DFT results

## pristine copper (111) substrate, F atom (bonded to 3 Cu of the surface; one of 3 alike) of reacted BrF3 (split into Br (on Cu) and 3 × F (on Cu)), 1.14 nm⁻² coverage
r²SCAN+rVV10 results
remark: other products may be lower
shortest bond length F-Cu (to the surface): 2.02 Å
longest bond length F-Cu (to the surface): 2.11 Å
height above the adsorbate-free surface's top heavy atom: 1.4 Å